A P substitutional complexed with a Si substitutional in diamond-cubic germanium (exp. lattice, q = +1, C3v) was studied in r²SCAN, where its bond length Si-P (at the defect, 64-site cell, one k-point) equals 2.349 Å and its net spin moment equals 0 μB.